compound	space group	case	theory	remark	surface energy [J/m2]
Ni2GeSi	P21	(100) surface, 13.7 Å film	MACE-MPA-0 (machine-learned potential)	-	0.72
rhombohedral YAlO3	No. 167	(11-20) facet, 10.5 Å film	PBEsol	-	1.47
cubic FeSe2	No. 205	(001) facet, 5.7 Å film	PBEsol	doubtful	1.06
CuPt-ordered In0.5Ga0.5Sb	-	(11-20) facet, 4.5 Å film	vdW-DF-cx	doubtful: it includes the strain energy of another functional's geometry	0.47